TiMo2Mn2Ru4Zn2Sb (I4/mmm), (102) surface; r2SCAN; surface formation energy 2.13 J/m^2
Sr8CoBi3N3 (P4/mmm), (001) surface; r²SCAN+rVV10; surface formation energy 0.76 J/m^2
Zn2AuInO4 (R-3m), (10-14) surface; r2SCAN; surface formation energy 1.01 J/m^2
Nb12Mn3Ru intermetallic (Pm-3m, #221), (110) surface; r2SCAN; surface formation energy 2.28 J/m^2
Cd2TeSe (P-4m2), (001) surface; r²SCAN+rVV10; surface formation energy 0.50 J/m^2
MgCu intermetallic (Pm-3m, #221), (211) surface; r2SCAN (remark: perhaps lowered by a distortion); surface formation energy 1.22 J/m^2
Hf3TaGaSi (hafnium tantalum gallium silicide) (C2, #5), (110) surface; r2SCAN; surface formation energy 2.28 J/m^2
Hf5MnSb2 (hafnium manganese antimonide) (I4/mcm, #140), (100) surface; r2SCAN; surface formation energy 1.27 J/m^2
Sc12Ni5In (Immm), (100) surface, no spin; r2SCAN; surface formation energy 1.28 J/m^2
TaFe3 intermetallic (Cmcm, #63), (001) surface; r2SCAN; surface formation energy 2.62 J/m^2
Ta2CoB2 (P4/mbm), (301) surface; PBEsol; surface formation energy 3.45 J/m^2
Cd3Cr8GeS16 (P-4m2, #115), (001) surface; r2SCAN (remark: may be polar); surface formation energy 0.73 J/m^2
NaBaGeTaO6 (F-43m, #216), (110) surface; r2SCAN; surface formation energy 1.11 J/m^2
TeSeO4 (Ima2, #46), (011) surface; r2SCAN; surface formation energy 0.47 J/m^2
Ta4Ir5As5 (tantalum iridium arsenide) (I-4, #82), (211) surface; PBEsol (remark: may be polar); surface formation energy 1.99 J/m^2
ordered CoAs0.5P0.5 (P2_1/m, #11), (10-1) surface; r2SCAN; surface formation energy 1.22 J/m^2
NaAlTe2 (P3121), (11-21) surface; r2SCAN; surface formation energy 0.29 J/m^2
Co2Rh intermetallic (Pnma, #62), (110) surface; PBEsol; surface formation energy 2.77 J/m^2
Bi2Mg8Te5 (bismuth magnesium telluride) (C2, #5), (11-2) surface; r²SCAN+rVV10; surface formation energy 0.51 J/m^2
PdTiO4 (palladium titanium oxide) (Pmn2_1, #31), (001) surface; r2SCAN (remark: may be polar); surface formation energy 1.36 J/m^2
Mn4B6O12Te (I-43m), (411) surface; r²SCAN+U (remark: may be polar); surface formation energy 0.90 J/m^2
Zr3TaOs3Si2 (zirconium tantalum osmium silicide) (P-62m, #189), (21-30) surface; r2SCAN; surface formation energy 2.62 J/m^2
AgNi3Fe2O4(BO3)2 (P2_1/c, #14), (101) surface; r²SCAN+U; surface formation energy 1.11 J/m^2
Co7B (cobalt boride) (Im-3m, #229), (110) surface; r2SCAN (remark: perhaps lowered by a distortion); surface formation energy 2.09 J/m^2